Task: estimate the HSE06 result for Ti2Mo (I4/mmm, tetragonal) (remark: doubtful: it includes the strain energy of another functional's geometry).
Answer: formation energy from the elements -0.01 eV/atom

Task: estimate the PBEsol result for Si4AsN3O2 (P1).
Answer: formation energy from the elements -1.33 eV/atom

Q: What does HSE06 give for AgAuPdSn (P3m1, trigonal) (remark: doubtful: it includes the strain energy of another functional's geometry)?
A: The formation energy from the elements is -0.12 eV/atom.

Task: estimate the PBEsol result for Sr6TiO8 (Fm-3m, cubic).
Answer: formation energy from the elements -2.93 eV/atom

Q: What does TM give for ordered Cd0.2Zn0.8S (Imm2, orthorhombic) (remark: doubtful: it includes the strain energy of another functional's geometry)?
A: The formation energy from the elements is -0.73 eV/atom.

Task: estimate the PET-OMAD-S (machine-learned potential) result for NbWMo2 (Immm).
Answer: formation energy from the elements -0.05 eV/atom

Q: What does optPBE-vdW give for Mg3Y3RhPd2 (P-62m) (remark: doubtful: it includes the strain energy of another functional's geometry)?
A: The formation energy from the elements is -0.70 eV/atom.

Task: estimate the PBEsol result for Ta2MoGe2Si4 (C2, monoclinic).
Answer: formation energy from the elements -0.44 eV/atom

Q: What does PET-OMat-S (machine-learned potential) give for Hf6Sb2As (P-62m)?
A: The formation energy from the elements is -0.54 eV/atom.

Q: What does rev-vdW-DF2 give for Cd3InGaO6 (R3m, rhombohedral) (remark: doubtful: it includes the strain energy of another functional's geometry)?
A: The formation energy from the elements is -1.44 eV/atom.

Task: estimate the HSE06+D3(BJ) result for an atomically thin sheet of Ta2WMo2S10 (Cm, monoclinic) (1 layer thick) (remark: doubtful: it includes the strain energy of another functional's geometry).
Answer: formation energy from the elements -0.98 eV/atom

Q: What does PBEsol give for Pt4Ag (C2/m, monoclinic)?
A: The formation energy from the elements is 0.02 eV/atom.

Q: What does optB88-vdW give for Mg2Sc2Ir4B (I4/mmm) (remark: doubtful: it includes the strain energy of another functional's geometry)?
A: The formation energy from the elements is -0.66 eV/atom.

Q: What does r²SCAN-L give for NbNiSn (F-43m, cubic) (remark: doubtful: it includes the strain energy of another functional's geometry)?
A: The formation energy from the elements is -0.16 eV/atom.

Q: What does WC give for ordered SrPbSTe0.75Se0.25 (R3m, rhombohedral) (remark: doubtful: it includes the strain energy of another functional's geometry)?
A: The formation energy from the elements is -1.32 eV/atom.

Q: What does r²SCAN+SOC give for CsRbPdSe2 (C2/m)?
A: The formation energy from the elements is -1.05 eV/atom.

Task: estimate the PBEsol result for Zr2W2C3 (R-3m, rhombohedral).
Answer: formation energy from the elements -0.56 eV/atom

Task: estimate the r²SCAN+rVV10 result for RhMn2NiSe8 (C2/m, monoclinic) (remark: not the ground state).
Answer: formation energy from the elements -0.53 eV/atom

Q: What does OFR2 give for LaZrNi2Ge2 (P-3m1) (remark: doubtful: it includes the strain energy of another functional's geometry)?
A: The formation energy from the elements is -0.81 eV/atom.

Task: estimate the LDA result for ordered SrNiSn0.5Si1.5 (Cm, monoclinic) (remark: doubtful: it includes the strain energy of another functional's geometry).
Answer: formation energy from the elements -0.56 eV/atom

Q: What does PBEsol give for NaRuO3 (C2/m, monoclinic)?
A: The formation energy from the elements is -1.26 eV/atom.

Q: What does vdW-DF3-opt2 give for Zr8Cu (I4/mmm) (remark: doubtful: it includes the strain energy of another functional's geometry)?
A: The formation energy from the elements is 0.04 eV/atom.

Q: What does r²SCAN give for PtPdIn (C2/m)?
A: The formation energy from the elements is -0.53 eV/atom.

Task: estimate the LDA result for SrMgPtGa2 (Imm2) (remark: doubtful: it includes the strain energy of another functional's geometry).
Answer: formation energy from the elements -0.63 eV/atom

Q: What does rVV10 give for Hf3PtSe8 (C2/m, monoclinic)?
A: The formation energy from the elements is -1.01 eV/atom.

Q: What does r²SCAN-L give for Zr4NiGa (P4/mcc, tetragonal) (remark: doubtful: it includes the strain energy of another functional's geometry)?
A: The formation energy from the elements is -0.38 eV/atom.

Task: estimate the PBEsol result for CoNiCu5 (C2/c, monoclinic).
Answer: formation energy from the elements 0.10 eV/atom

Task: estimate the r²SCAN result for Zr2Nb2C3 (C2/m, monoclinic).
Answer: formation energy from the elements -0.89 eV/atom

Q: What does r²SCAN give for NbCu2Zn3 (P4/mmm)?
A: The formation energy from the elements is -0.12 eV/atom.

Task: estimate the PBEsol result for ordered Ag2Cd0.5Hg0.5Br4 (Amm2, orthorhombic).
Answer: formation energy from the elements -0.54 eV/atom

Q: What does PET-OMat-S (machine-learned potential) give for RbMgSbBr6 (P312, trigonal)?
A: The formation energy from the elements is -1.33 eV/atom.

Q: What does r²SCAN-L give for B19 TiPt (Pmma, orthorhombic) (remark: doubtful: it includes the strain energy of another functional's geometry)?
A: The formation energy from the elements is -0.90 eV/atom.